Task: estimate the r2SCAN with HSE06 band edges result for magnesium replacing lithium (Mg_Li) in rhombohedral Li₈PbO₆ (R3̄) (site 6c at 0 0 0.35) (remark: further charges may be stable).
Answer: unpaired electrons (charge +1) 0.00 and unpaired electrons (charge 0) 1

Task: estimate the PBE0 result for Ga on Al's site next to interstitial H in theta-Al2O3 (C2/m).
Answer: transition level above valence band (+1/-1) 4.72 eV

Q: What does r2SCAN+rVV10 give for a dilute Al solute in Pt2Te3 (R-3m) (remark: it replaces Te)?
A: The heat of solution at saturation is 1.61 eV and the change of volume is 0.0 Å³ per solute atom.

Task: estimate the HSE06 result for lithium replacing strontium (Li_Sr) in tetragonal SrLaGaO₄ (I4mm).
Answer: transition level above valence band (+1/0) 0.69 eV, transition level below conduction band (+1/0) 4.10 eV, transition level above valence band (0/-1) 0.92 eV and transition level below conduction band (0/-1) 3.86 eV

Q: What does r2SCAN+rVV10 with HSE06 band edges give for a phosphorus self-interstitial (Pᵢ) in orthorhombic Cs₂RbInP₂ (Ibam) (in the growth that favours it most)?
A: The formation energy with Fermi level in mid gap is 0.90 eV.

Task: estimate the r²SCAN result for a neutral vacant silicon site (Va_Si) in thortveitite (Sc₂Si₂O₇) (C2/m) (Si-rich).
Answer: change of net moment 0.0 μB

Task: estimate the r2SCAN with HSE06 band edges result for a vacant silicon site (Va_Si) in orthorhombic MgSi₂B₁₂ (Pnma) (site 4c at 0.08 0.25 0.87).
Answer: zero phonon line (electron capture at charge 0) 1.42 eV, relaxation energy (electron capture at charge 0) 0.23 eV, mean phonon energy (electron capture at charge 0) 61 meV, lower bound on the Huang Rhys factor (electron capture at charge 0) 3.7, classical barrier to nonradiative capture (electron capture at charge 0) 1.59 eV and emission peak if radiative (electron capture at charge 0) 1.20 eV

Task: estimate the HSE06 result for the (001) monoclinic Li₄SeO₅ surface (C2/c) (Li termination above O and Li, from the bulk band edges).
Answer: ionization potential 6.6 eV

Q: What does r²SCAN give for the (110) surface of AgZn2GaSe4 (I-42m) (ending in AgGaSe2 over Se, from the bulk band edges)?
A: The ionization potential is 5.7 eV.

Q: What does r2SCAN with HSE06 band edges give for neodymium replacing calcium (Nd_Ca) in rhombohedral Ca₄NiO₆ (R3̄c) (site 18e at 0.37 0 0.25) (remark: further charges may be stable; 4f levels left out)?
A: The transition level above valence band (+1/0) is 2.12 eV and the transition level below conduction band (+1/0) is 0.92 eV.

Q: What does DD-RSH-CAM give for fluorine replacing selenium (F_Se) in tetragonal Zn₅SeS₄ (I4̄m2)?
A: The transition level above valence band (+1/-1) is 2.70 eV and the transition level below conduction band (+1/-1) is 1.01 eV.

Q: What does r²SCAN give for the (100) tetragonal Fe₂AlGe surface (P4/mmm) (FeAl termination above FeGe and, on the other side, FeGe termination above FeAl)?
A: The mean surface energy is 1.40 J/m² and the mean tensile surface stress averaged over directions is 2.0 N/m.